DFT results

- rhombohedral MnBaS2O8 [R-3], Mn_i^0 defect, periodic cell with 36 atoms: PBEsol+DMFT max. long-lived d moment (PM state) 4.884 Bohr magnetons, largest instantaneous d-shell magnetic moment 4.896 Bohr magnetons
- rhombohedral Sn2Co2CuAg3 [R-3m], Zn_Cu defect, sublattice concentration 1/4: PBEsol+DMFT max. long-lived d moment (PM state) 0.382 Bohr magnetons, largest instantaneous d-shell magnetic moment 1.386 Bohr magnetons
- Fe6Co5Pt [P-3m1]: PBEsol+DMFT max. long-lived d moment (PM state) 2.542 Bohr magnetons, largest instantaneous d-shell magnetic moment 2.761 Bohr magnetons
- bromellite (beryllium oxide), Ni_Be defect, sublattice concentration 1/36: PBEsol+DMFT max. long-lived d moment (PM state) 1.877 Bohr magnetons, largest instantaneous d-shell magnetic moment 1.912 Bohr magnetons
- tetragonal ordered Hf0.5Ti0.5Ag [P4mm], Mo_Hf defect, sublattice concentration 1/8: PBEsol+DMFT max. long-lived d moment (PM state) 0.192 Bohr magnetons, largest instantaneous d-shell magnetic moment 1.849 Bohr magnetons
- triclinic NiSe2V2O10 [P-1], v_Se^0 defect, periodic cell with 30 atoms: PBEsol+DMFT max. long-lived d moment (PM state) 1.022 Bohr magnetons, largest instantaneous d-shell magnetic moment 1.445 Bohr magnetons
- tetragonal Al2RhFe (110) surface [P4/mmm], 6.2 Å thick layer: PBEsol+DMFT max. long-lived d moment (PM state) 1.830 Bohr magnetons, largest instantaneous d-shell magnetic moment 2.285 Bohr magnetons
- tetragonal Fe4ScP2 (001) surface [P42/mnm], 7.0 Å thick layer: PBEsol+DMFT max. long-lived d moment (PM state) 1.815 Bohr magnetons, largest instantaneous d-shell magnetic moment 2.329 Bohr magnetons
- chalcopyrite AgAlS2 [I-42d], Mo substituting for Ag, 1 in 8: PBEsol+DMFT max. long-lived d moment (PM state) 4.420 Bohr magnetons, largest instantaneous d-shell magnetic moment 4.487 Bohr magnetons
- VAl2Fe [Fmmm]: PBEsol+DMFT max. long-lived d moment (PM state) 1.466 Bohr magnetons, largest instantaneous d-shell magnetic moment 2.216 Bohr magnetons, quasiparticle mass enhancement 2.900
- orthorhombic Pb3CuMn2Sc3 [Amm2]: PBEsol+DMFT max. long-lived d moment (PM state) 3.428 Bohr magnetons, largest instantaneous d-shell magnetic moment 3.582 Bohr magnetons
- tetragonal Ga4Mn2Y (101) surface [I4/mmm], 8.0 Å thick layer: PBEsol+DMFT max. long-lived d moment (PM state) 3.726 Bohr magnetons, largest instantaneous d-shell magnetic moment 3.842 Bohr magnetons
- tetragonal Al8Fe4Ca [I4/mmm]: PBEsol+DMFT max. long-lived d moment (PM state) 1.085 Bohr magnetons, largest instantaneous d-shell magnetic moment 1.965 Bohr magnetons
- TaFe2Pb3O9 [P-3m1], neutral Pb vacancy (site 2 of 2), 30-atom cell: PBEsol+DMFT max. long-lived d moment (PM state) 4.584 Bohr magnetons, largest instantaneous d-shell magnetic moment 4.626 Bohr magnetons
- WMo4N5 [P-6m2]: PBEsol+DMFT max. long-lived d moment (PM state) 0.105 Bohr magnetons, largest instantaneous d-shell magnetic moment 1.707 Bohr magnetons
- stannite Cu2CdSiTe4 [I-42m], Cr substituting for Cu, 1 in 8: PBEsol+DMFT max. long-lived d moment (PM state) 4.697 Bohr magnetons, largest instantaneous d-shell magnetic moment 4.731 Bohr magnetons
- pyrochlore Ru2Ca2O7: PBEsol+DMFT max. long-lived d moment (PM state) 1.642 Bohr magnetons, largest instantaneous d-shell magnetic moment 2.216 Bohr magnetons
- face-centered cubic palladium: PBEsol+DMFT max. long-lived d moment (PM state) 0.134 Bohr magnetons, largest instantaneous d-shell magnetic moment 0.734 Bohr magnetons
- D019 GaFe3 (10-10) surface, 4.4 Å thick layer: PBEsol+DMFT max. long-lived d moment (PM state) 1.921 Bohr magnetons, largest instantaneous d-shell magnetic moment 2.424 Bohr magnetons
- hexagonal AlMnLa3S7 [P63], Ga_Mn defect, sublattice concentration 1/4: PBEsol+DMFT (remark: not the ground state) max. long-lived d moment (PM state) 4.684 Bohr magnetons, largest instantaneous d-shell magnetic moment 4.719 Bohr magnetons
- orthorhombic CrMo2WC4 [Pmm2]: PBEsol+DMFT max. long-lived d moment (PM state) 0.032 Bohr magnetons, largest instantaneous d-shell magnetic moment 1.849 Bohr magnetons, quasiparticle mass enhancement 1.085
- rhombohedral Al3Cu2Ni2 [R3m]: PBEsol+DMFT max. long-lived d moment (PM state) 0.101 Bohr magnetons, largest instantaneous d-shell magnetic moment 0.971 Bohr magnetons, quasiparticle mass enhancement 1.255
- Sc2Cr2CSi2 [C2/m], (100) surface, 4.2 Å film: PBEsol+DMFT max. long-lived d moment (PM state) 3.611 Bohr magnetons, largest instantaneous d-shell magnetic moment 3.823 Bohr magnetons
- MnIr3 [I4/mmm], neutral B interstitial, 32-atom cell: PBEsol+DMFT max. long-lived d moment (PM state) 2.352 Bohr magnetons, largest instantaneous d-shell magnetic moment 2.933 Bohr magnetons